Simulation summary

Task: estimate the r2SCAN result for CuCdGaS3 (Cm).
Answer: elastic constant (C11) 125 GPa, elastic constant (C12) 43.7 GPa, elastic constant (C13) 57.3 GPa, elastic constant (C22) 117 GPa, elastic constant (C23) 56.7 GPa and elastic constant (C33) 114 GPa

Q: What does r²SCAN + SOC give for Au2O(SeO3)2 (Pba2) (remark: The undoped crystal's own electrons and holes change the coefficient by 10 μV/K or more up to 10¹⁸ per cm³ at 900 K, and the second set's often at heavier doping and lower temperature too. Those values hang on the gap, and on giving electrons and holes the same relaxation time. r2SCAN usually makes a gap too narrow. HSE06 gives these bands a gap of 3.03 eV; The holes are so heavy that they may hop rather than move in bands, which the calculation assumes)?
A: The undoped conductivity over relaxation time (900 K) is 0.00033 ×10¹⁸ per Ω m s.

Task: estimate the HSE06 + SOC result for electrons in CsZn2HP2O8 (Cmce).
Answer: Seebeck coefficient at 900 K (doping 1e+18 per cm³) -549 μV/K, Seebeck coefficient at 900 K (doping 1e+19 per cm³) -352 μV/K and Seebeck coefficient at 900 K (doping 1e+20 per cm³) -167 μV/K

Q: What does r²SCAN+U and HSE06 give for monoclinic CaLaCrMoO6 (Pc)?
A: The largest longitudinal e is 0.17 C/m², the largest longitudinal d is 1.7 pC/N, the largest shear d is 2.6 pC/N, the size of hydrostatic d is 0.4 pC/N, the largest longitudinal g is 10.0 mV m/N and the largest thickness coupling k2 is 0.1 %.

Q: What does r2SCAN give for rhombohedral MgPdF6 (R-3)?
A: The electronic permittivity is 2.80, the ionic permittivity is 2.22, the refractive index is 1.67, the birefringence is 0.035, the reflectance below the gap is 0.064 and the electronic polarisability is 8.60 Å³ per formula unit.

Task: estimate the r2SCAN result for orthorhombic Sr2YCu2GaO7 (Ima2).
Answer: highest phonon frequency 706 cm-1, highest longitudinal phonon frequency at gamma 701 cm-1, mean phonon frequency 297 cm-1, Debye temperature of the mean phonon frequency 570 K, widest phonon gap 0 cm-1 and zero point energy 55.3 meV/atom

Q: What does HSE06 + SOC give for tetragonal Cu2ZnGeTe4 (I-42m)?
A: The undoped Seebeck coefficient (300 K) is -104 μV/K, the undoped Seebeck coefficient (600 K) is -69 μV/K and the undoped Seebeck coefficient (900 K) is -47 μV/K.

Q: What does r2SCAN give for rhombohedral CaZrO3 (R-3) (at 300 K)?
A: The frequency below which heat is carried (50%) is 69 cm-1 and the frequency below which heat is carried (90%) is 210 cm-1.

Q: What does r²SCAN + SOC give for n-type carriers in kesterite-type Cu2ZnSnSe4 (remark: The undoped crystal's own electrons and holes change the coefficient by 10 μV/K or more up to 10¹⁸ per cm³ at 300 K, up to 10¹⁹ at 600 K and up to 10¹⁹ at 900 K, and the second set's often at heavier doping and lower temperature too. Those values hang on the gap, and on giving electrons and holes the same relaxation time. r2SCAN usually makes a gap too narrow. HSE06 gives these bands a gap of 0.75 eV)?
A: The Seebeck coefficient at 600 K (doping 1e+18 per cm³) is -89 μV/K, the Seebeck coefficient at 600 K (doping 1e+19 per cm³) is -122 μV/K and the Seebeck coefficient at 600 K (doping 1e+20 per cm³) is -109 μV/K.

Q: What does r²SCAN+U give for Ce(CO3)F (P-62c)?
A: The vibrational free energy (50 K) is 91 meV/atom, the vibrational free energy (100 K) is 89 meV/atom, the vibrational free energy (200 K) is 79 meV/atom, the vibrational free energy (298 K) is 62 meV/atom, the vibrational free energy (600 K) is -21 meV/atom and the vibrational free energy (1000 K) is -184 meV/atom.

Q: What does r2SCAN give for tetragonal spinel Cu2GeO4?
A: The magnetic moment is 0.0 μB/atom.

Q: What does r²SCAN+rVV10 give for MgCdSe2 (P-4m2) (at 300 K)?
A: The lattice thermal conductivity is 6.9 W/(m K), the isotopically pure lattice thermal conductivity is 7.1 W/(m K), the lattice thermal conductivity in 100 nm grains is 3.8 W/(m K), the lattice thermal diffusivity is 4.8 mm²/s, the isochoric heat capacity is 1.43 MJ/(m³ K) and the heat capacity weighted anharmonic linewidth percent of frequency is 1.2.

Task: estimate the r2SCAN result for Ge2ON2 (Imm2).
Answer: strongest infrared line 744 cm-1, strongest infrared line's intensity 1433 km/mol, total infrared intensity 4314 km/mol and highest polar longitudinal frequency 951 cm-1

Q: What does r²SCAN+U give for trigonal BaFeRuO6 (P312) (remark: has imaginary modes)?
A: The most imaginary phonon frequency is -43 cm-1.

Task: estimate the r2SCAN result for tetragonal Y3Si6N11 (P4bm).
Answer: static dielectric constant 14

Q: What does r2SCAN give for rhombohedral CaMg2WO6 (R3)?
A: The elastic constant (C11) is 246 GPa, the elastic constant (C12) is 105 GPa, the elastic constant (C13) is 72.9 GPa, the elastic constant (C33) is 224 GPa, the elastic constant (C44) is 63.3 GPa and the elastic constant (C14) is 7.6 GPa.